Calculated properties

C dangling bond (backed by three Si, a C adatom over a second-layer C) with added SH near the interface of SiO2 on the polar faces of 4H-SiC, 0.4 Å into a-SiO2 from interface 1 (a-SiO2 on Si-face (0001) 4H-SiC) by DFT (r2SCAN) (remark: one site in one model; a lower structure may be missing; the passivant also bonds to other atoms; the defect moves or rebonds away from this site; the same calculation in HSE06 missed its lab check) -> transition level above valence band of 4H-SiC (+2/+1) 0.31 eV